We ran RPBE ΔSCF on r2SCAN+rVV10 geometries on a Pt atom (in C9H15Pt; bonded to 8 C) of the adsorbed product of the step Pt(MeCp)Me3 → C9H15Pt* + H* (Pt(MeCp)Me3 dissociates at a C-H bond of the ring's methyl) on (111) surface of iridium with 25% of its fcc hollows occupied by oxygen in a 2×2 superstructure (areal coverage of 0.98 per square nanometer) (remark: not checked against measurements; the product may have lower forms; less sure for a transition metal in a compound) and found that its core-level Pt 4f7/2 binding-energy shift (relative to Pt bonded to 8 C in gaseous Pt(MeCp)Me3, after adding the adsorbate-free surface's work function) is -0.08 eV.
When a Pt atom (in C3H9Pt; bonded to 3 C, and to 2 Si and Ti of the surface) of reacted Pt(MeCp)Me3 (split into C3H9Pt (on Si and Ti) and C6H7 (on Ti)) on TiSi$_{2}$(001) (Strukturbericht C54, clean surface) (areal coverage of 0.64 per square nanometer) is calculated with r2SCAN ΔSCF on r2SCAN+rVV10 geometries (remark: not checked against measurements; the thin slab distorts; the surface is metastable, as it has a lower form; other products may be lower; less sure for a transition metal in a compound), the core-level Pt 4f7/2 binding-energy shift (relative to Pt bonded to 8 C in gaseous Pt(MeCp)Me3, after adding the adsorbate-free surface's work function) is -2.15 eV, the initial-state part of the Pt 4f7/2 shift (relative to Pt bonded to 8 C in gaseous Pt(MeCp)Me3, after adding the adsorbate-free surface's work function) is 0.53 eV and the final-state (screening) part of the Pt 4f7/2 shift (relative to Pt bonded to 8 C in gaseous Pt(MeCp)Me3, after adding the adsorbate-free surface's work function) is -2.68 eV.